| Crystal | Symmetry | Case | Functional | Result |
|---|---|---|---|---|
| AlZnTi | #194 | uniaxially strained by -1% along [1-100] | DFT-HSE06 | energy relative to the unstrained cell 1.060 meV/atom; uniaxial stress, positive in tension -2.210 GPa |
| Zr3Ni4Zn2 | C2/m | - | MACE-MPA-0 (machine-learned potential) | volume 15.5 Å³ per atom |